First-principles data

[HSE06 with spin–orbit coupling] Sb₂SeS₂ [R3̄m], positive charge carriers (holes): S at carrier concentration 1e+18 cm⁻³ and T = 900 K = 208 μV/K, S at carrier concentration 1e+19 cm⁻³ and T = 900 K = 527 μV/K, S at carrier concentration 1e+20 cm⁻³ and T = 900 K = 347 μV/K, S at carrier concentration 1e+21 cm⁻³ and T = 900 K = 160 μV/K